Calculated properties

r2SCAN with semicore states gives an O atom (bonded to 1 In, 1 Ga and 1 Zn at 1.84 to 2.20 Å) in low-density amorphous structure of InGaZnO4 at 5.24 grams per cubic centimetre (defect-free, melt-quenched sample 4) (remark: such values missed their lab check; a learned potential made the glass) a quadrupole coupling C_Q of ¹⁷O of 3.79 MHz.